detailed balance with unit sticking on rev-vdW-DF2 gives Ru(acac)2(CO)2 adsorbed on Ru(10-15) (acac: acetylacetonate) (remark: this method missed its lab check on binding energies; some starts fell apart, so it may be short-lived) a log10 of the desorption rate constant in s⁻¹ (200 °C) of -15.2, a log10 of the desorption rate constant in s⁻¹ (300 °C) of -8.8 and a log10 of the desorption rate constant in s⁻¹ (400 °C) of -4.4.

HSE06 ΔSCF on r²SCAN geometries predicts that an In atom (neighbours O at 2.05, 2.12, 2.13, 2.15 and 2.17 Å; nearest metal Zn at 2.91 Å) in amorphous In-Zn oxide (In:Zn = 1:2) (defect-free, quenched sample 1) (remark: not checked against measurements; a learned potential made the glass) has a core-level In 3d binding-energy shift (relative to its element's mean in the defect-free film) of -0.10 eV.

r²SCAN+rVV10 on r²SCAN geometries gives brittle cleavage parallel to the (210) crystallographic plane of silicon in Fd-3m, #227 (stepped cut, 6.66 Å × 10.18 Å cell with a cell angle of 103°) (remark: not checked against measurements) a relaxed work of separation (both faces together, for the lowest structure found in r2SCAN) of 3.52 J/m².

r²SCAN + Landauer transport gives Mn at the Σ13 (320)[001] symmetric tilt grain boundary in fcc Cu (substituting for Cu, 4.34 solute atoms per nm²) (remark: this method missed its lab check on pure metals' clean boundaries; what a magnetic solute adds depends strongly on the functional; may not be converged) a specific resistance of one spin channel alone (spin up) of 0.260 fΩ m² and a specific resistance of one spin channel alone (spin down) of 0.650 fΩ m².

rev-vdW-DF2 gives the reaction Mo(N(CH3)2)4* → Mo(N(CH3)2)3* + N(CH3)2* on Mo(110) precovered with 11.4 H per nm² (slab area 1.75 × 10⁻¹⁴ cm² per cell) (remark: this method missed its lab check on clean surfaces' barriers) an activation barrier from the adsorbed reactant of 0.15 eV, an energy of the transition state relative to the gas-phase reactant of -2.77 eV and an energy of the transition state less that on the clean surface, both relative to the gas of 1.19 eV.

rev-vdW-DF2 predicts that the band of the C-C stretch of CH bonded to two C and Hf (mixed with the skeletal bend at Hf bonded to five C, two N and O; the lower in wavenumber of 2 such; one mode per cell) at the reacting site before the step O-H* + O-Hf(C5H5)(NMe2)2* → (O)2Hf(C5H5)(NMe2)* + HNMe2 (earlier: HfCp(NMe2)3 binds at O-H and loses NMe2 as HNMe2) on amorphous SiO2 with 4.1 OH per nm² (1.5 nm² cell) (remark: one small patch, and a learned potential made the glass) has a mean length of the stretching bonds of 1.421 Å.

r²SCAN+rVV10//rev-vdW-DF2 predicts that the reaction CF3CHCHC(CF3)O* → CF3CCHC(CF3)O* + H* on Al-terminated θ-CuAl2(001) (remark: the same calculation in rev-vdW-DF2 missed its lab check) has an activation barrier from the adsorbed reactant of 1.52 eV and an energy of the transition state relative to the gas-phase reactant of -1.98 eV.

rev-vdW-DF2//r²SCAN+rVV10 gives the reaction O-H* + Si(nPr)(OMe)3 → O-Si(nPr)(OMe)2* + MeOH (Si(nPr)(OMe)3 = trimethoxy(propyl)silane) on amorphous MoO3 with 4.1 OH per nm² (a model of molybdenum's native oxide) (1.46 nm² cell) (remark: r2SCAN+rVV10 missed its lab check on barriers; a lower path may exist; one patch of a glass that a learned potential made) an activation barrier (from the adsorbed state) of 0.98 eV and a transition-state energy (relative to the separated reactants) of 0.00 eV.

LDA predicts that GaN with dual cation substitution by Zn (25%) and Ti (25%) in the layered-hexagonal (h-BN-type) phase, layers held planar (unstressed, disorder represented by a single Ga24Zn12Ti12N48 quasirandom cell) (remark: not checked against measurements) has an energy relative to the wurtzite phase of 213.4 meV per formula unit.

r²SCAN-D4//ωB97X-D3(BJ) predicts that the gas-phase dissociation GaCl2(OMe) → GaCl2 + OCH3 (remark: not checked against measurements) has a bond dissociation energy at 0 K of 3.40 eV.

r²SCAN + T-matrix and Boltzmann transport gives Cr on C's site in 4H-SiC in P63mc (4H polytype, quasi-cubic (k) C site, charge +1, 3 unpaired electrons, Cr relaxed off the site, like an interstitial beside a vacancy, no free-carrier scattering, 1e20 defects/cm³, averaged over directions) (remark: this method missed its lab check on dopants that give free carriers; the defect's scattering is probably a little low; leaves out scattering by the defect's spin or reorientation) a lattice thermal conductivity at 200 K of 257 W/(m K), a lattice thermal conductivity at 400 K of 113 W/(m K) and a lattice thermal conductivity at 600 K of 78.4 W/(m K).

r²SCAN+rVV10 predicts that Sn_Se defect in a free-standing 2H-MoSe2 monolayer (remark: such values missed their lab check) has a transition level above valence band (-1/-2) of 1.93 eV, a transition level below conduction band (-1/-2) of -0.36 eV and a transition level relative to the vacuum level (-1/-2) of -3.65 eV.